{"formula": "SrSiO3 (strontium metasilicate)", "sg": "#221", "xc": "derived from HSE06, and from the study of doping limits (r2SCAN, against HSE06's band edges)", "Fermi energy range ΔE_F between the two doping limits [eV]": 3.38}